Calculated properties

According to VASP (PBEsol, Makov-Payne), a four-coordinate vacancy with one Y neighbor in the polar phase of HfO2 at a relative chemical potential Δμ(O) of −3 eV has a trap depth of the first electron of 1.68 eV, an optical trap depth of the first electron of 2.83 eV and a correlation energy (U) of 0.305 eV. At the DFT code (r2SCAN, Freysoldt) level, fourfold vacancy beside Ti in ZrO2 at Δμ(O) = −2 eV shows a trap depth of the first electron of 1.46 eV, a lattice relaxation energy for the first electron of 1.01 eV, an optical trap depth of the first electron of 2.47 eV and a correlation energy (U) of 0.257 eV. According to VASP (HSE06 single points, Freysoldt), Al-adjacent fourfold vacancy in the Y2O3 lattice at a Δμ(O) of −2 eV has a trap depth of the first electron of 2.00 eV and a lattice relaxation energy for the first electron of 0.951 eV.